Computed values

r2SCAN+rVV10 gives the Cu2SiTe3(010) surface in Cc (CuSiTe2-terminated, with Cu2Te2 beneath) a depth of empty surface states below the conduction band minimum of 0.19 eV and a scalar surface stress ½ Tr f (positive if tensile) of 0.7 N/m.

r2SCAN with HSE06 band edges gives interstitial selenium in Sc3YSe6 in P21/m (remark: further charges may be stable) a transition level (0/+2) above E_v of 0.34 eV, a transition level (0/+2) below E_c of 0.83 eV, a transition level (−2/0) above E_v of 1.06 eV and a transition level (−2/0) below E_c of 0.11 eV.

r2SCAN meta-GGA gives an isolated S impurity in orthorhombic SnAg3 (remark: it replaces Sn; with a chemical potential of 0.0 eV for the replaced atom) an E_sol relative to the pure solute element of 0.28 eV.

r2SCAN meta-GGA gives a substitutional gold dopant complexed with a substitutional tin dopant in diamond cubic Si a complex binding energy for (Au_Si–Sn_Si)⁺¹ formed from Au_Si⁺¹ + Sn_Si⁰ (positive means attraction) of 0.33 eV, a complex binding energy for (Au_Si–Sn_Si)⁰ formed from Au_Si⁰ + Sn_Si⁰ (positive means attraction) of 0.22 eV and a complex binding energy for (Au_Si–Sn_Si)⁻¹ formed from Au_Si⁻¹ + Sn_Si⁰ (positive means attraction) of 0.17 eV.

HSE06 hybrid DFT gives a nitrogen-for-oxygen substitution in Dy2O3 in Ia-3 an emission bandwidth at 300 K for electron capture by a center of charge 0 of 0.63 eV.

r2SCAN with HSE06 band edges predicts that interstitial hydrogen in stannite CdCu2GeSe4 in I-42m (at the chemical potential limit most favorable to the defect) has a defect formation energy ΔH_D,q (q = +1, E_F = E_V) of 1.09 eV, a defect formation energy ΔH_D,q (q = 0, E_F = E_V) of 1.93 eV and a defect formation energy ΔH_D,q (q = -1, E_F = E_V) of 3.23 eV.

r2SCAN meta-GGA predicts that the HoSe2(100) surface in P4/nmm (terminated by a half layer of HoSe2, with HoSe2 beneath) has a shift of the outer Ho atoms toward the vacuum, relative to the slab midplane of -0.45 Å.

HSE06 hybrid DFT predicts that a phosphorus-for-silicon substitution complexed with a phosphorus-for-silicon substitution in alpha-quartz SiO2 has a complex binding energy for (P_Si–P_Si)⁺² formed from P_Si⁺¹ + P_Si⁺¹ (positive means attraction) of -1.32 eV.

r2SCAN with HSE06 band edges gives Sb on Ge's site in MgGeN2 in I-42d (in equilibrium with the phases into which the crystal would decompose) a formation energy with the Fermi level at midgap of 1.95 eV.

r2SCAN meta-GGA predicts that SrSi2O5 in Cmce has an energy above the hull (EAH) of 117 meV/atom, a cohesive energy (E_coh) of 6.23 eV/atom and a mass density of 4.53 g/cc.

r2SCAN with HSE06 band edges gives an iron-for-zinc substitution in BaZnBO3F in P-6 a number of unpaired electrons in the +1 charge state of 5 and a number of unpaired electrons in the 0 charge state of 4.

r2SCAN meta-GGA gives an isolated Co impurity in α-MoSi2 (remark: it replaces Mo; with a chemical potential of -1.41 eV for the replaced atom) an E_sol relative to the pure solute element of 0.69 eV.